NaHCl2 in Pnnm, No. 58, +3% uniaxial strain along [010] | vdW-DF-cx | strain energy per atom 1.142 meV atom⁻¹ | tension-positive uniaxial stress 0.604 GPa
MnAgGa2Te4 in I-42m, No. 121 | HSE06 hybrid DFT | near-Fermi-level density of states (DOS, window half-width ≈ 0.2 eV) 0.256 states/eV per atom | spin polarisation near the Fermi level -11.32 % | largest on-site spin moment 4.595 μB
TiMnAs in P-62m, spins 120° order | DFT (PBEsol) | calculated band gap Eg 0.00 eV
Cu6PbO8 in Fm-3m, at 6 GPa | WC | near-Fermi-level density of states (DOS, window half-width ≈ 0.4 eV) 0.419 states/eV per atom
CoGa2S4 in I-4, spins up-up-down | PBE0 | magnetic moment 0.14 μB per atom
HfTiNbSn in P4mm, No. 99 | r2SCAN meta-GGA | calculated band gap Eg 0.00 eV
TaPtSi in Cmcm | HSE06 hybrid DFT | near-Fermi-level density of states (DOS, window half-width ≈ 0.2 eV) 0.478 states/eV per atom
BaCuTiH6 in F-43m, No. 216 | DFT (PBEsol) | volume 12.0 Å³ per atom